Simulation summary

| compound | case | theory | remark | result |
|---|---|---|---|---|
| a-InGaZnO4 (cooling rate 270 K/ps) | In atom (bonded to 5 O and 1 H; to 6 O without the defect; 2.02 Å from the defect) at an O vacancy with one H 3.6 Å away (charge -1; as H on metal; the missing O was bonded to 2 In and 1 Ga; the metals nearest to the vacant site are Zn at 1.5 Å, In at 1.9 Å, Zn at 2.1 Å, Zn at 2.6 Å and Ga at 3.0 Å) | LAK on r2SCAN geometries | such values missed their lab check, which had only other elements; a learned potential made the glass; metals trap two of the electrons, and in HSE06 such forms are almost never as stable as charge +1; includes a lasting rearrangement of the glass | ¹¹⁵In quadrupole coupling C_Q (eQV_zz/h) 189 MHz |
| amorphous In-Zn oxide (In:Zn = 2:1) | In atom (bonded to 5 O; 3.97 Å from the defect) at two interstitial H from a split H2 (charge 0; as one H on metal and a hydroxyl; the metals nearest to either H are Zn at 1.6 Å, Zn at 1.7 Å, In at 2.6 Å, Zn at 2.6 Å and In at 2.6 Å) | LAK on r2SCAN geometries | such values missed their lab check, which had only other elements; a learned potential made the glass | ¹¹⁵In quadrupole coupling C_Q (eQV_zz/h) -65 MHz |
| amorphous In-Ga-Zn oxide (In:Ga:Zn = 3:1:2) | In atom (bonded to 5 O; 3.41 Å from the defect) at an O vacancy with one H 2.8 Å away (charge -1; as H on metal; the missing O was bonded to 1 In, 1 Ga and 2 Zn; the metals nearest to the vacant site are Ga at 1.5 Å, In at 1.8 Å, Zn at 2.7 Å, Zn at 2.9 Å and Zn at 3.0 Å) | DFT (r2SCAN) | such values missed their lab check, which had only other elements; a learned potential made the glass; it may ionize in a larger cell; metals trap two of the electrons, and in HSE06 such forms are almost never as stable as charge +1; the sign means little, as η is near 1 | ¹¹⁵In quadrupole coupling C_Q (eQV_zz/h) -145 MHz; EFG asymmetry parameter η 0.97 |
| amorphous phase of In-Ga-Zn-O with 4:1:1 cation stoichiometry | In atom (bonded to 6 O; 3.26 Å from the defect) at interstitial H (charge -1; as a hydroxyl; nearest metals Zn at 2.4 Å, In at 2.6 Å, In at 2.7 Å, In at 3.0 Å and In at 3.3 Å) | LAK on r2SCAN geometries | such values missed their lab check, which had only other elements; a learned potential made the glass; metals trap two of the electrons, and in HSE06 such forms are almost never as stable as charge +1; includes a lasting rearrangement of the glass | ¹¹⁵In quadrupole coupling C_Q (eQV_zz/h) -228 MHz |
| a-In-Zn-O (cation ratio In:Zn = 5:1) | In atom (with a share of the trapped electrons; neighbours O at 2.13, 2.22, 2.25 and 2.27 Å; nearest metal In at 3.02 Å; 1.81 Å from the defect) at an O vacancy (charge 0; the missing O was bonded to 3 In; nearest metals In at 1.8 Å, In at 1.9 Å, In at 2.2 Å, Zn at 3.4 Å and Zn at 3.5 Å) | LAK on r2SCAN geometries | such values missed their lab check, which had only other elements; a learned potential made the glass; it may ionize in a larger cell; includes a lasting rearrangement of the glass | ¹¹⁵In quadrupole coupling C_Q (eQV_zz/h) -158 MHz; EFG asymmetry parameter η 0.26 |
| a-In-Ga-O (cation ratio In:Ga = 3:1) | In atom (bonded to 6 O; 3.73 Å from the defect) at an O vacancy holding two H (charge 0; as two H on metals; the missing O was bonded to 4 In; nearest metals In at 2.2 Å, In at 2.2 Å, In at 2.2 Å, In at 2.4 Å and In at 3.7 Å) | LAK on r2SCAN geometries | such values missed their lab check, which had only other elements; a learned potential made the glass | ¹¹⁵In quadrupole coupling C_Q (eQV_zz/h) 105 MHz |
| amorphous In-Ga-Zn oxide (In:Ga:Zn = 5:1:3) | In atom (bonded to 5 O at 2.08 to 2.22 Å), defect-free, quenched sample 6 | DFT (r2SCAN) | such values missed their lab check, which had only other elements; a learned potential made the glass | ¹¹⁵In quadrupole coupling C_Q (eQV_zz/h) 106 MHz; EFG asymmetry parameter η 0.04 |
| amorphous In-Zn oxide (In:Zn = 1:2) | In atom (bonded to 5 O; 2.45 Å from the defect) at an O vacancy holding one H (charge -1; as H on metal; the missing O was bonded to 3 In and 1 Zn; nearest metals In at 2.2 Å, In at 2.2 Å, Zn at 2.3 Å, In at 2.3 Å and In at 3.1 Å) | LAK on r2SCAN geometries | such values missed their lab check, which had only other elements; a learned potential made the glass; it may ionize in a larger cell; metals trap two of the electrons, and in HSE06 such forms are almost never as stable as charge +1 | ¹¹⁵In quadrupole coupling C_Q (eQV_zz/h) 201 MHz |